With B2GP-PLYP-D3(BJ)//ωB97X-D3(BJ), we obtain for gaseous Ti(OEt) (name: ethoxotitanium) (remark: the doublet is spin-contaminated, so the true gap may differ much; a ground state's spin is unsure) a doublet-state electronic energy with respect to the quartet state of 0.01 eV. Calculations on gaseous Os(OH)4⁻ (quartet, anion of: tetrahydroxoosmium) with PBE0-D3(BJ)//ωB97X-D3(BJ) (remark: the doublet is spin-contaminated, so the true gap may differ much) yield a doublet-state electronic energy with respect to the quartet state of 0.53 eV. With ωB97M-V//ωB97X-D3(BJ), we obtain for gaseous NbI3⁻ (quartet, anion of: niobium triiodide) (remark: the doublet is spin-contaminated, so the true gap may differ much) a doublet-state electronic energy with respect to the quartet state of 0.57 eV. Calculations on gaseous ZrCp2⁻ (quartet, anion of: bis(cyclopentadienyl)zirconium) with B2GP-PLYP-D3(BJ)//ωB97X-D3(BJ) yield a doublet-state electronic energy with respect to the quartet state of 0.26 eV. With PBE0-D3(BJ)//ωB97X-D3(BJ), we obtain for gaseous Ta(OEt)⁻ (quartet, anion of: ethoxotantalum) (remark: the doublet is spin-contaminated, so the true gap may differ much) a doublet-state electronic energy with respect to the quartet state of 0.35 eV. With B2GP-PLYP-D3(BJ)//ωB97X-D3(BJ), we obtain for gaseous WCp(NO)⁻ (quartet, anion of: (cyclopentadienyl)(nitrosyl)tungsten) (remark: spin-contaminated) a doublet-state electronic energy with respect to the quartet state of 0.08 eV. Calculations on gaseous MoMeF3⁻ (quartet, anion of: trifluoro(methyl)molybdenum) with PBE0-D3(BJ)//ωB97X-D3(BJ) yield a doublet-state electronic energy with respect to the quartet state of 0.37 eV. With PBE0-D3(BJ)//ωB97X-D3(BJ), we obtain for gaseous MoHF2 (name: difluorohydridomolybdenum) (remark: the doublet is spin-contaminated, so the true gap may differ much) a doublet-state electronic energy with respect to the quartet state of 0.55 eV.